Computed values

compound; case; functional; remark; preferred charge state for Fermi level at VBM (β-Ga₂O₃) [e]; equilibrium charge state for E_F at E_C of β-Ga₂O₃ [e]
complex of one oxygen vacancy and 2 fluorine atoms near the interface of amorphous Al₂O₃ with the β-Ga₂O₃(2̄01) substrate; 0.7 Å deep in a-Al₂O₃, measured from interface 2; r2SCAN meta-GGA; "one site in one model; shallow levels aren't counted; includes a wider rearrangement of the stack"; 1; 0.00
missing O atom near the interface of noncrystalline SiO₂ with the β-Ga₂O₃(2̄01) surface; 1.7 Å into β-Ga₂O₃ from interface 2, site bonded to 3 Ga; r2SCAN meta-GGA; "one site in one model; shallow levels aren't counted; a nearby site is lower; a lower state of another sort isn't counted"; 2; 0.00